HSE06 ΔSCF run on amorphous Al2O3 on β-Ga2O3(-201), Al atom (bonded to 4 O at 1.73 to 1.81 Å; 2.1 Å from the defect's centre; 4.0 Å into the amorphous Al2O3 from the interface) at an O vacancy (charge +2; 4.4 Å into the amorphous Al2O3 from the interface) in a stack (remark: atoms' shifts narrowly missed their lab check; one small model of the interface; the glass has partly ordered; the frozen core made Al's shifts 12% off in test molecules) finished: Al 2p CLS vs. mean BE inside defect-free a-Al₂O₃ = 1.45 eV
r2SCAN with semicore states run on gallium zinc oxide (amorphous, 2 Ga per 1 Zn), O atom (bonded to 2 Ga and 1 Zn at 1.82 to 1.98 Å) (the higher in coupling of 2 such), defect-free quenched configuration #3 (remark: such values missed their lab check; a learned potential made the glass) finished: ¹⁷O NMR quadrupolar coupling parameter C_Q = 5.34 MHz
transition-state theory on r2SCAN on r2SCAN+rVV10 geometries run on a-TiSi₂O₆, one NO molecule (remark: not checked against measurements; a learned potential made the glass; the search can miss sites where the gas takes an electron or reacts; may hold only below about 10^5 Pa; uncertain by an order of magnitude or more; a real film may be far more permeable; in some cells the top is approximate, as no saddle converged) finished: log10 permeability in mol/(m s Pa) at 25 °C (dilute-gas limit, median of 5 cells) = -32.9
binary-encounter-Bethe (BEB) theory on G0W0 levels//ωB97X-D3(BJ) run on gaseous NBr3, name: nitrogen tribromide (remark: this method missed its lab check) finished: total electron-impact ionization cross section at the peak = 14.5 Å²